Simulation summary

GaZr₄SiC₂ (P6̄m2) / SevenNet-l3i5 (machine-learned potential) / bulk modulus: 137 GPa
AlScSrSe₄ (P4/nbm) / MACE-MPA-0 (machine-learned potential) / shear modulus (Hill average): 9.98 GPa / Young's modulus (Hill average): 26.75 GPa / elastic constant C11: 40.05 GPa / elastic constant C12: 24.45 GPa / elastic constant C13: 12.54 GPa / elastic constant C33: 75.87 GPa